| compound | system | theory | remark | Fermi level above the 4H-SiC VBM at which charge states +2 and 0 have equal formation energy [eV] | depth of the +2/0 charge transition level below the conduction band edge of 4H-SiC [eV] | ε(+2/0) − E_VBM, a-SiO2 [eV] | (+2/0) charge transition level below the CBM of amorphous SiO2 [eV] |
|---|---|---|---|---|---|---|---|
| missing O atom near the SiO2-on-4H-SiC interface on the polar faces (model 3) | depth 1.1 Å in a-SiO2 from interface 1, on Si-face 4H-SiC (0001), site with 2 Si bonds | HSE06 | one site in one model; this method missed its lab check | 0.66 | 2.48 | 3.21 | 4.26 |